Neutral lithium at an interstitial site in FrOsF6 (space group R-3) (24-atom supercell) was studied in HSE06, where its calculated HOMO-LUMO gap equals 0.059 eV, its total magnetic moment per cell equals 8 μ_B and its maximum spin magnetic moment on a single atom equals 1.716 μ_B.
Within rev-vdW-DF2, neutral magnesium on the lanthanum site in MgLa3O (space group Pm-3m) (40 atoms per supercell, pure elements as reference) (remark: doubtful: it includes the strain energy of another functional's geometry) is found to have a defect formation energy of 0.92 eV.
Within LDA+U, CdNiF4 (space group Cmmm) is found to have a total magnetic moment per atom of 0.33 μB per atom.
Ru2AgNi3 (space group Pm) was studied in HSE06, where its DOS within ~0.4 eV of EF equals 0.355 states/eV per atom, its spin polarization near the Fermi level equals -35.56 % and its maximum spin magnetic moment on a single atom equals 1.966 μ_B.
Within mBEEF, a substitutional bismuth impurity at the selenium site (site 3 of 5) in NbMo3S3Se5 (space group Cm) (substitution level 1/10) (remark: doubtful: it includes the strain energy of another functional's geometry) is found to have a substitution energy of 2.04 eV.
Within BEEF-vdW, a neutral H interstitial in Sc2Pd2Ge3 (space group P21/m) (28-atom cell, from the pure elements) (remark: doubtful: it includes the strain energy of another functional's geometry) is found to have a defect formation energy of 0.51 eV.
Within HSE06, a neutral Au vacancy (4-fold site) in La2Au3Zn4Ga (space group P-4m2) (30-atom cell) is found to have a DOS within ~0.4 eV of EF of 0.488 states/eV per atom.
The (010) surface of PbSnS2 (space group C2/m) (6.2 Å film) was studied in r2SCAN, where its E_vac − E_CBM equals 3.72 eV.
A neutral tellurium interstitial in ScTe (space group P4/nmm) (32-atom supercell) was studied in r2SCAN, where its DOS within ~0.4 eV of EF equals 0.647 states/eV per atom.
The (100) surface of Ga2Al3As3Sb2 (space group Imm2) (8.3 Å film) was studied in PET-OMat-S (machine-learned potential), where its surface energy σ equals 0.55 J m⁻².
A substitutional bismuth impurity at the chromium site in MgCrO3 (space group R-3) (substitution level 1/8) was studied in r2SCAN, where its cell length a equals 5.041 Å, its c lattice constant equals 13.79 Å, its average nearest-neighbor distance at the 6-coordinate dopant site equals 2.087 Å and its relative change in mean atomic volume equals 3.571 %.
Within optB88-vdW, a neutral Mg vacancy (site 2 of 2) in Mg3Hf2TiN6 (space group C2/m) (36-atom cell, from the pure elements) (remark: doubtful: it includes the strain energy of another functional's geometry) is found to have a defect formation energy of 5.79 eV.